DFT results

clean h-La₂O₃(0001) surface, ordered monolayer of C6H6O (R-OH → RO* + H*, R = phenyl, H* on a surface anion), 3.74 molecules per square nanometre, with 2 in the computational cell | BEEF-vdW on rev-vdW-DF2 geometries (remark: this kind of calculation missed its lab check; such changes were mostly too negative; includes a rearrangement of the surface) | work function change upon coating (vacuum level shift, no band bending) -0.60 eV
antipolar o-phase (Pbca) of ZrO₂ in which N replaces 3.12% of the host anions and charge-balancing vacancies take up 1.56% of the O sublattice, pseudomorphic to the polar phase's (111) plane biaxially strained by +2%, adopting its own minimum-energy orientation, Zr₃₂O₆₁N₂ cell | DFT (PBEsol) (remark: not checked against measurements) | shortest pseudocubic lattice parameter 5.076 angstrom | intermediate axis length of the pseudocubic unit cell 5.135 angstrom | maximum pseudocubic lattice parameter 5.283 angstrom